Calculated properties

a-InGaZnO4 at a low density of 5.24 g/cm³, O atom (bonded to 3 Ga and 1 Zn; to 1 In, 2 Ga and 1 Zn without the defect; 3.84 Å from the defect) at an O vacancy (charge +2; the missing O was bonded to 1 Ga and 2 Zn; nearest metals Zn at 1.9 Å, Zn at 2.0 Å, Ga at 2.2 Å, Zn at 3.3 Å and Ga at 3.5 Å) by DFT (r2SCAN) (remark: not checked against measurements; a learned potential made the glass; without the cell's charged background, about 0.2 eV higher per unit of positive charge; with the core hole its sign may differ) => initial-state O 1s binding-energy shift (relative to its element's mean in the defect-free film) 0.34 eV, initial-state O 1s binding-energy shift (relative to the same atom without the defect) 0.83 eV